Stillinger-Weber (force field) predicts that Cd2Hg3STe4 (space group Cm) has a minimum optical phonon frequency ω_min at the Γ point (imaginary modes negative) of 37.76 1/cm.
In the lab, unstrained FeNi (tetrataenite, P4/mmm) shows a density of 8.275 g/cm³ (calculated from cell). In the lab, unstrained FeNi (tetrataenite, tetraauricupride type, P4/mmm) shows a = 2.533, c = 3.582 Å (primitive tetragonal cell, Z=1). r²SCAN predicts that L10 FeNi (uniaxial strain ∥ [100]: +1.5%) has a unit-cell edge length c of 3.501 angstrom, a density of 8.461 g/cc, a nearest-neighbor distance averaged over all atoms of 2.505 angstrom, a smallest first-neighbour distance of iron of 2.505 angstrom and a longest Fe bond length in the first coordination shell of 2.554 angstrom.
PBEsol gives Cs2S2O5 (space group P1, triclinic) a θD from the mean sound velocity of 148.7 K.
PBEsol gives the In-Al compound In7Al (space group Fm-3m, cubic) a ΔEf of 0.06 eV per atom.